Calculated properties

r²SCAN gives magnesium oxide (MgO) in Fm$\bar{3}$m (stretched along [110], otherwise unconstrained) a length of the most stretched Mg–O bond at 0% tensile strain of 2.098 Å, a length of the most stretched Mg–O bond at 1% tensile strain of 2.108 Å, a length of the most stretched Mg–O bond at 2.5% tensile strain of 2.123 Å, a length of the most stretched Mg–O bond at 5% tensile strain of 2.150 Å, a length of the most stretched Mg–O bond at 7.5% tensile strain of 2.178 Å and a length of the most stretched Mg–O bond at 10% tensile strain of 2.207 Å.